harmonic transition-state theory on RPBE//rev-vdW-DF2 run on the reaction MoO2(NH2)Cl2* + H* → MoO2(NH2)Cl* + HCl* on Mo/N-terminated β-Mo2N(001) (remark: close to its periodic image, so may depend on the cell's size; only an estimate, as no saddle converged) finished: common logarithm of the rate constant of the forward reaction in s⁻¹ per site, at 200 °C and unit coverages = -4.9, common logarithm of the rate constant of the forward reaction in s⁻¹ per site, at 300 °C and unit coverages = -1.5, common logarithm of the rate constant of the forward reaction in s⁻¹ per site, at 400 °C and unit coverages = 0.9, log10 kb (s⁻¹ per site, unit coverages) at 300 °C = 5.5
harmonic transition-state theory on r2SCAN+rVV10//rev-vdW-DF2 run on reaction Mo(CH2CHCH2)Cp(CO)2* + O* → Mo(CH2CHCH2)Cp(CO)* + CO2* on Mo(110) (remark: the same calculation in rev-vdW-DF2 missed its lab check on barriers) finished: common logarithm of the rate constant of the forward reaction in s⁻¹ per site, at 200 °C and unit coverages = -7.4, common logarithm of the rate constant of the forward reaction in s⁻¹ per site, at 300 °C and unit coverages = -3.7, common logarithm of the rate constant of the forward reaction in s⁻¹ per site, at 400 °C and unit coverages = -1.2, log10 kb (s⁻¹ per site, unit coverages) at 300 °C = 9.4
harmonic transition-state theory on rev-vdW-DF2 run on surface reaction P2(ads) → 2 P(ads) on Si-terminated PtSi(011) (lattice constants b < a < c) (remark: this method missed its lab check on barriers) finished: log10 of the forward rate constant in s⁻¹ at 200 °C = 5.1, log10 of the forward rate constant in s⁻¹ at 300 °C = 6.5, log10 of the forward rate constant in s⁻¹ at 400 °C = 7.5, log10 kb (s⁻¹ per site, unit coverages) at 300 °C = 12.0
harmonic transition-state theory on optB88-vdW//rev-vdW-DF2 run on CH3OH* → CH3* + OH* on Ir(211) (remark: the same calculation in rev-vdW-DF2 missed its lab check on barriers) finished: log10 of the forward rate constant in s⁻¹ at 200 °C = -1.7, log10 of the forward rate constant in s⁻¹ at 300 °C = 0.8, log10 of the forward rate constant in s⁻¹ at 400 °C = 2.6, log10 kb (s⁻¹ per site, unit coverages) at 300 °C = -9.3, common logarithm of the reaction probability per molecule striking the surface from the gas at 300 °C = -7.6
harmonic transition-state theory on RPBE//rev-vdW-DF2 run on elementary step CH3CH(CH3)NH2* + * → CH3CH(CH3)NH* + H* on CoSi2(111) with Si termination finished: log10 of the forward rate constant in s⁻¹ at 200 °C = 4.5, log10 of the forward rate constant in s⁻¹ at 300 °C = 6.0, log10 of the forward rate constant in s⁻¹ at 400 °C = 7.1, log10 kb (s⁻¹ per site, unit coverages) at 300 °C = 4.6, common logarithm of the reaction probability per molecule striking the surface from the gas at 300 °C = -7.5
harmonic transition-state theory on r2SCAN+rVV10//rev-vdW-DF2 run on SiH3SiH2SiH2* → SiH3SiH2* + SiH2* on Si-terminated Mo3Si(110) (remark: the same calculation in rev-vdW-DF2 missed its lab check on barriers; an adsorbate has partly split; further bonds break past the saddle) finished: log10 of the forward rate constant in s⁻¹ at 200 °C = 10.1, log10 of the forward rate constant in s⁻¹ at 300 °C = 10.4, log10 of the forward rate constant in s⁻¹ at 400 °C = 10.6, log10 kb (s⁻¹ per site, unit coverages) at 300 °C = 2.3
harmonic transition-state theory on r2SCAN+rVV10//rev-vdW-DF2 run on *CH3CCH2 → *CH3CCH + *H on the Co/Si-terminated CoSi(100) facet (remark: the same calculation in rev-vdW-DF2 missed its lab check on barriers; the slab's lower magnetic state isn't used) finished: log10 of the forward rate constant in s⁻¹ at 200 °C = 2.4, log10 of the forward rate constant in s⁻¹ at 300 °C = 4.3, log10 of the forward rate constant in s⁻¹ at 400 °C = 5.6, log10 kb (s⁻¹ per site, unit coverages) at 300 °C = 9.4
harmonic transition-state theory on RPBE//rev-vdW-DF2 run on step AlCl(ad) + H(ad) → HCl(ad) + Al(ad) on the Cu (111) facet (remark: only an estimate, as no saddle converged) finished: common logarithm of the rate constant of the forward reaction in s⁻¹ per site, at 200 °C and unit coverages = -7.2, common logarithm of the rate constant of the forward reaction in s⁻¹ per site, at 300 °C and unit coverages = -3.3, common logarithm of the rate constant of the forward reaction in s⁻¹ per site, at 400 °C and unit coverages = -0.4
harmonic transition-state theory on RPBE//rev-vdW-DF2 run on reaction SiOC(CH3)(CHC(CH3)(O))* → acac* + Si* on Ni/Si-terminated NiSi(111), acac: acetylacetonate (remark: the surface itself rearranges; the barrier may be too low, as DFT didn't follow the whole path) finished: log10 of the forward rate constant in s⁻¹ at 200 °C = 5.3, log10 of the forward rate constant in s⁻¹ at 300 °C = 6.6, log10 of the forward rate constant in s⁻¹ at 400 °C = 7.5, log10 kb (s⁻¹ per site, unit coverages) at 300 °C = 4.0
harmonic transition-state theory on rev-vdW-DF2 run on SiH2OCH3* → CH3O* + SiH2* on Si-terminated TaSi2(10-12) (remark: this method missed its lab check on barriers; the surface itself rearranges) finished: log10 of the forward rate constant in s⁻¹ at 200 °C = 11.0, log10 of the forward rate constant in s⁻¹ at 300 °C = 11.4, log10 of the forward rate constant in s⁻¹ at 400 °C = 11.6
harmonic transition-state theory on optB88-vdW//rev-vdW-DF2 run on WO2Br(a) → WO2(a) + Br(a) on the W(110) facet (remark: the same calculation in rev-vdW-DF2 missed its lab check on barriers; an earlier saddle may be higher) finished: log10 of the forward rate constant in s⁻¹ at 200 °C = 8.7, log10 of the forward rate constant in s⁻¹ at 300 °C = 9.3, log10 of the forward rate constant in s⁻¹ at 400 °C = 9.7, log10 kb (s⁻¹ per site, unit coverages) at 300 °C = 3.9
harmonic transition-state theory on optB88-vdW//rev-vdW-DF2 run on the reaction Rh(cod)(Cp)* + O* → Rh(cod)* + cyclo[CH(O)CHCHCHCH]* on Rh(111) precovered with 7.6 O per nm², 1.57 nm² cell, cod: 1,5-cyclooctadiene (remark: the same calculation in rev-vdW-DF2 missed its lab check on clean surfaces' barriers; the layer rearranges into a higher form than its reference, and a lower one may exist; the barrier may be too high, as the path starts above the reactants' lowest state; the search may have missed a lower arrangement of the layer; the barrier may be too low, as DFT didn't follow the whole path; the path may rise further; only an estimate, as no saddle converged; may be too fast, as any rise to the separated fragments isn't counted) finished: common logarithm of the rate constant of the forward reaction in s⁻¹ per site, at 200 °C and unit coverages = -7.4, common logarithm of the rate constant of the forward reaction in s⁻¹ per site, at 300 °C and unit coverages = -4.1, common logarithm of the rate constant of the forward reaction in s⁻¹ per site, at 400 °C and unit coverages = -1.7
harmonic transition-state theory on optB88-vdW//rev-vdW-DF2 run on Al(CH3)2Cl2* → Al(CH3)Cl2* + CH3* on Al-terminated Al3Ta(110) (remark: the same calculation in rev-vdW-DF2 missed its lab check on barriers; a lower path, on which other bonds change too, may exist) finished: log10 of the forward rate constant in s⁻¹ at 200 °C = 1.5, log10 of the forward rate constant in s⁻¹ at 300 °C = 3.6, log10 of the forward rate constant in s⁻¹ at 400 °C = 5.0, log10 kb (s⁻¹ per site, unit coverages) at 300 °C = 0.3
harmonic transition-state theory on RPBE//rev-vdW-DF2 run on the reaction CH3C* → CH2C* + H* on Si-terminated HfSi(210) (axes b < c < a) finished: log10 of the forward rate constant in s⁻¹ at 200 °C = 7.0, log10 of the forward rate constant in s⁻¹ at 300 °C = 8.0, log10 of the forward rate constant in s⁻¹ at 400 °C = 8.7, log10 kb (s⁻¹ per site, unit coverages) at 300 °C = 9.8
harmonic transition-state theory on rev-vdW-DF2 run on reaction Ru(acac)* + O* → Ru(CH3C(O)CHC(CH2)O)* + OH* on Ru(0001), acac: acetylacetonate (remark: this method missed its lab check on barriers) finished: common logarithm of the rate constant of the forward reaction in s⁻¹ per site, at 200 °C and unit coverages = -0.7, common logarithm of the rate constant of the forward reaction in s⁻¹ per site, at 300 °C and unit coverages = 1.6, common logarithm of the rate constant of the forward reaction in s⁻¹ per site, at 400 °C and unit coverages = 3.1, log10 kb (s⁻¹ per site, unit coverages) at 300 °C = 2.0
harmonic transition-state theory on RPBE//rev-vdW-DF2 run on elementary step SiBr2I2* + * → SiBrI2* + Br* on tetragonal WSi2(112) with Si termination (remark: an adsorbate has partly split; a pose with a barely broken bond is lower) finished: log10 of the forward rate constant in s⁻¹ at 200 °C = 12.0, log10 of the forward rate constant in s⁻¹ at 300 °C = 12.0, log10 of the forward rate constant in s⁻¹ at 400 °C = 12.1
harmonic transition-state theory on rev-vdW-DF2 run on reaction Ni(CH2CCH2)(Cp)* → Ni(Cp)* + CH2CCH2* on Si-terminated NiSi2(111) (remark: this method missed its lab check on barriers; the barrier may be far too high, as the path may not begin at the reactant's lowest pose) finished: log10 of the forward rate constant in s⁻¹ at 200 °C = 7.7, log10 of the forward rate constant in s⁻¹ at 300 °C = 8.7, log10 of the forward rate constant in s⁻¹ at 400 °C = 9.4, log10 kb (s⁻¹ per site, unit coverages) at 300 °C = 3.2
harmonic transition-state theory on rev-vdW-DF2 run on SiI3OCH3* → CH3O* + SiI3* on Si-terminated NbSi2(10-12) (remark: this method missed its lab check on barriers; the path may rise further; a lower path, on which other bonds change too, may exist; only an estimate, as no saddle converged; further bonds break past the saddle) finished: log10 of the forward rate constant in s⁻¹ at 200 °C = 10.6, log10 of the forward rate constant in s⁻¹ at 300 °C = 11.0, log10 of the forward rate constant in s⁻¹ at 400 °C = 11.3, log10 kb (s⁻¹ per site, unit coverages) at 300 °C = -0.6, common logarithm of the reaction probability per molecule striking the surface from the gas at 300 °C = -0.6
harmonic transition-state theory on RPBE//rev-vdW-DF2 run on *CCHCHCHC → *CCHCHCC + *H on the Al/Sc-terminated Al3Sc(111) facet (remark: a much lower path may exist) finished: log10 of the forward rate constant in s⁻¹ at 200 °C = 0.1, log10 of the forward rate constant in s⁻¹ at 300 °C = 2.4, log10 of the forward rate constant in s⁻¹ at 400 °C = 4.0, log10 kb (s⁻¹ per site, unit coverages) at 300 °C = 5.0
harmonic transition-state theory on r2SCAN+rVV10//rev-vdW-DF2 run on reaction chain-C6* → CCCC* + C2* on Ru/Si-terminated CsCl-type RuSi(110), chain-C6: a chain of bare carbon atoms (remark: the same calculation in rev-vdW-DF2 missed its lab check on barriers; the surface itself rearranges; a much lower path may exist) finished: log10 of the forward rate constant in s⁻¹ at 200 °C = -6.9, log10 of the forward rate constant in s⁻¹ at 300 °C = -3.6, log10 of the forward rate constant in s⁻¹ at 400 °C = -1.2, log10 kb (s⁻¹ per site, unit coverages) at 300 °C = 4.6
harmonic transition-state theory on rev-vdW-DF2 run on reaction Ru(acac)3* → Ru(CH3C(O)CC(CH3)O)(acac)2* + H* on Al-terminated RuAl(100) precovered with 1.2 acac per nm², 1.61 nm² cell, acac: acetylacetonate (remark: this method missed its lab check on clean surfaces' barriers; the barrier may be too high, as the path starts above the reactants' lowest state; may be too fast, as any rise to the separated fragments isn't counted) finished: log10 of the forward rate constant in s⁻¹ at 200 °C = -10.7, log10 of the forward rate constant in s⁻¹ at 300 °C = -6.8, log10 of the forward rate constant in s⁻¹ at 400 °C = -4.0
harmonic transition-state theory on RPBE//rev-vdW-DF2 run on reaction TiCl4* + SiH3* → TiCl3* + SiH3Cl* on Si-terminated C49-TiSi2(021) (axes a < c < b) (remark: a lower minimum lies just before the saddle; DFT didn't follow the whole path) finished: common logarithm of the rate constant of the forward reaction in s⁻¹ per site, at 200 °C and unit coverages = -2.5, common logarithm of the rate constant of the forward reaction in s⁻¹ per site, at 300 °C and unit coverages = 0.0, common logarithm of the rate constant of the forward reaction in s⁻¹ per site, at 400 °C and unit coverages = 1.8
harmonic transition-state theory on RPBE//rev-vdW-DF2 run on reaction TaNI* + H* → TaN* + HI* on N-terminated ε-TaN(10-11) (remark: only an estimate, as no saddle converged) finished: common logarithm of the rate constant of the forward reaction in s⁻¹ per site, at 200 °C and unit coverages = -19.0, common logarithm of the rate constant of the forward reaction in s⁻¹ per site, at 300 °C and unit coverages = -13.5, common logarithm of the rate constant of the forward reaction in s⁻¹ per site, at 400 °C and unit coverages = -9.7, log10 kb (s⁻¹ per site, unit coverages) at 300 °C = 8.2
harmonic transition-state theory on r2SCAN+rVV10//rev-vdW-DF2 run on SiHF2* dissociation to SiHF* and F* on Mo/Si-terminated t-MoSi2(110) (remark: the same calculation in rev-vdW-DF2 missed its lab check on barriers) finished: log10 of the forward rate constant in s⁻¹ at 200 °C = 4.0, log10 of the forward rate constant in s⁻¹ at 300 °C = 5.6, log10 of the forward rate constant in s⁻¹ at 400 °C = 6.7, log10 kb (s⁻¹ per site, unit coverages) at 300 °C = 8.3
harmonic transition-state theory on optB88-vdW//rev-vdW-DF2 run on the reaction AlCl2F* → AlClF* + Cl* on Al/Rh-terminated RhAl(110) (remark: the same calculation in rev-vdW-DF2 missed its lab check on barriers; the saddle has no imaginary mode on a rigid slab) finished: log10 of the forward rate constant in s⁻¹ at 200 °C = 11.1, log10 of the forward rate constant in s⁻¹ at 300 °C = 11.5, log10 of the forward rate constant in s⁻¹ at 400 °C = 11.7, log10 kb (s⁻¹ per site, unit coverages) at 300 °C = 10.5, common logarithm of the reaction probability per molecule striking the surface from the gas at 300 °C = 0.0
harmonic transition-state theory on r2SCAN+rVV10//rev-vdW-DF2 run on CH3CH(CH2)NC(CH3)NCH(CH3)CH3* + O* -> CH3CH(CH)NC(CH3)NCH(CH3)CH3* + OH* on Co (0001) (remark: the same calculation in rev-vdW-DF2 missed its lab check on barriers; its magnetic state may differ from rev-vdW-DF2's) finished: common logarithm of the rate constant of the forward reaction in s⁻¹ per site, at 200 °C and unit coverages = 3.6, common logarithm of the rate constant of the forward reaction in s⁻¹ per site, at 300 °C and unit coverages = 5.3, common logarithm of the rate constant of the forward reaction in s⁻¹ per site, at 400 °C and unit coverages = 6.5, log10 kb (s⁻¹ per site, unit coverages) at 300 °C = 6.1
harmonic transition-state theory on RPBE//rev-vdW-DF2 run on reaction Ti(CH3)CpCl2* + H* → TiCpCl2* + CH4* on Al-terminated Al3Ti(110) (remark: the barrier may be far too high, as the path may not begin at the reactant's lowest pose) finished: common logarithm of the rate constant of the forward reaction in s⁻¹ per site, at 200 °C and unit coverages = 5.9, common logarithm of the rate constant of the forward reaction in s⁻¹ per site, at 300 °C and unit coverages = 7.2, common logarithm of the rate constant of the forward reaction in s⁻¹ per site, at 400 °C and unit coverages = 8.1, log10 kb (s⁻¹ per site, unit coverages) at 300 °C = -10.2
harmonic transition-state theory on rev-vdW-DF2 run on *NH2NH → *NH2N + *H on the Hf/N-terminated HfN(100) facet (remark: this method missed its lab check on barriers; the program warned about an electronic state) finished: log10 of the forward rate constant in s⁻¹ at 200 °C = -5.3, log10 of the forward rate constant in s⁻¹ at 300 °C = -2.2, log10 of the forward rate constant in s⁻¹ at 400 °C = 0.0, log10 kb (s⁻¹ per site, unit coverages) at 300 °C = 2.1
harmonic transition-state theory on optB88-vdW//rev-vdW-DF2 run on reaction Cu(acac)2* → Cu(acac)* + acac* on Al-terminated θ-CuAl2(001) precovered with 21.9 Cu per nm², 1.83 nm² cell, acac: acetylacetonate (remark: the same calculation in rev-vdW-DF2 missed its lab check on clean surfaces' barriers; the surface itself rearranges; the layer rearranges into a lower form than its reference; an adsorbed state may be short-lived; it may split as it lands; the barrier may be far too high, as the path may not begin at the reactant's lowest pose; counts from the reactant's rearranged layer; the layer is metastable; may be too fast, as any rise to the separated fragments isn't counted) finished: log10 of the forward rate constant in s⁻¹ at 200 °C = 10.7, log10 of the forward rate constant in s⁻¹ at 300 °C = 11.2, log10 of the forward rate constant in s⁻¹ at 400 °C = 11.5
harmonic transition-state theory on rev-vdW-DF2 run on AlH3(N(CH3)3)* → AlH3* + N(CH3)3* on Al/Ir-terminated IrAl(110) (remark: this method missed its lab check on barriers; it probably has a faster way to split) finished: log10 of the forward rate constant in s⁻¹ at 200 °C = 4.6, log10 of the forward rate constant in s⁻¹ at 300 °C = 6.2, log10 of the forward rate constant in s⁻¹ at 400 °C = 7.3, common logarithm of the reaction probability per molecule striking the surface from the gas at 300 °C = 0.0
harmonic transition-state theory on optB88-vdW//rev-vdW-DF2 run on *TiNBr2 → *TiNBr + *Br on the N/Ti-terminated TiN(100) facet (remark: the same calculation in rev-vdW-DF2 missed its lab check on barriers; the saddle has no imaginary mode on a rigid slab) finished: log10 of the forward rate constant in s⁻¹ at 200 °C = -1.2, log10 of the forward rate constant in s⁻¹ at 300 °C = 1.3, log10 of the forward rate constant in s⁻¹ at 400 °C = 3.0, log10 kb (s⁻¹ per site, unit coverages) at 300 °C = 9.9
harmonic transition-state theory on RPBE//rev-vdW-DF2 run on conversion of Al(N(CH3)2)3* and NiCl2* into Al(N(CH3)2)3Cl* and NiCl* on aluminum/nickel-terminated NiAl(110) (remark: only an estimate, as no saddle converged) finished: common logarithm of the rate constant of the forward reaction in s⁻¹ per site, at 200 °C and unit coverages = 0.4, common logarithm of the rate constant of the forward reaction in s⁻¹ per site, at 300 °C and unit coverages = 2.3, common logarithm of the rate constant of the forward reaction in s⁻¹ per site, at 400 °C and unit coverages = 3.6, log10 kb (s⁻¹ per site, unit coverages) at 300 °C = 9.5